Within HSE06-D3(BJ)//r2SCAN+rVV10 with a CCSD(T) cluster correction, the etch step (*O)SiF3 + HF(g) + MeOH(g) → *OH + CH3OH(g) + SiF4(g) (HF breaking the last Si-O back bond, with MeOH as the proton's relay; once the site has reacted with 2 HF) on a-SiO2 surface with OH coverage of 4.1 nm⁻² (four-coordinate Si site, Si-F = 1.56/1.57/1.57 Å and Si-O = 1.60 Å in the initial state, 1.60 Å bond dissociates, 1.45 nm² periodic cell) (remark: r2SCAN+rVV10 missed its lab check on barriers; a higher saddle may lie on the way; a lower path may exist; one patch of a glass that a learned potential made; one site of one small amorphous model; the saddle covers only a later part of the step; the saddle covers only part of the step; the surface is metastable, as it has a lower form) is found to have a reverse barrier (from an intermediate) of 0.64 eV.